Crystal  Theory  Remark  Result
α-Co2Si(100)/cubic magnesium sulfide (100) interface, coincidence cell 2  r2SCAN+rVV10 with HSE06 band edges  this method failed a lab check: a barrier's change between two metals on one substrate  electron barrier 1.26 eV; hole barrier 2.57 eV
P-62m TaN(10-11) on Fm-3m SrTe(100)  r2SCAN+rVV10  -  shortest distance across 2.50 Å; interface dipole 0.898 eV